{"compound": "m-zirconium dioxide", "system": "interstitial O, charge +1, spin 1/2, about C1 symmetry, nucleus: Zr with 8 O at 2.07 to 2.59 Å, 2.59 Å from the atom with the most spin", "method": "hybrid DFT (HSE06)", "remark": "this charge is never the stable one; the isotropic part lacks core polarization", "axial hyperfine parameter b of ⁹¹Zr (defined by A∥ = a + 2b) [MHz]": 0.08}